First-principles data

- Mg2MoSe3 in P1: r2SCAN+rVV10 volume 21 Å³/atom
- CdSr<sub>2</sub>O<sub>3</sub> in P-3m1, #164: r2SCAN+rVV10 volume 15 Å³/atom
- HoCrCoSi2 in P4/nmm: DFT (r2SCAN) volume 15 Å³/atom
- TiAg<sub>5</sub>S<sub>4</sub> in P-1, #2: r2SCAN+rVV10 volume 19 Å³/atom